DFT results

Formula & Case & Method & Remark & Average bond distance in metal layer 7 counting from the positively polarised surface [Å] & Average bond distance in metal layer 8 counting from the positively polarised surface [Å] \\
\hline
unsupported (001) nanosheet comprising 8 cationic layers of orthorhombic Pca21-Hf$_{0.5}$Zr$_{0.5}$O$_2$ & polar axis along c, alternating Hf and Zr planes, clean surfaces labeled by the as-cut polarization & r²SCAN+rVV10 & not checked against measurements; the film left that phase as it relaxed, and what it became depends on the search & 2.095 & 2.040 \\
unsupported (011) nanosheet comprising 8 cationic layers of orthorhombic Pca21-HfO$_2$ & c as the polar axis, uptake of 3 H$_2$O per surface in a 37 Å² cell & r²SCAN+rVV10 & not checked against measurements & 2.119 & 2.113 \\
unsupported (011) nanosheet comprising 8 cationic layers of orthorhombic Pca21-ZrO$_2$ & c as the polar axis, uptake of 5 H$_2$O per surface in a 38 Å² cell & r²SCAN+rVV10 & not checked against measurements & 2.137 & 2.132 \\